{"formula": "C7H5NO5", "sg": "P-1", "case": "+1.6% biaxial strain in the (100) plane", "xc": "HSE06+D3", "strain along the (100) plane normal [%]": -2.050}
{"formula": "V6Ga2C", "sg": "No. 139", "case": "biaxial ε∥ = -0.75%, (100) plane", "xc": "r²SCAN", "remark": "doubtful: the cells may differ in a second way, such as a distortion that only some of them made, so their differences needn't come from the stated change", "strain along the (100) plane normal [%]": 1.763}
{"formula": "Ni3PdPt4Pb4", "sg": "I4mm", "case": "-1.5% biaxial strain in the (100) plane", "xc": "r²SCAN", "strain along the (100) plane normal [%]": 2.326}
{"formula": "CaZn3In", "sg": "No. 107", "case": "biaxial ε∥ = -2%, (100) plane", "xc": "r²SCAN", "strain along the (100) plane normal [%]": 2.420}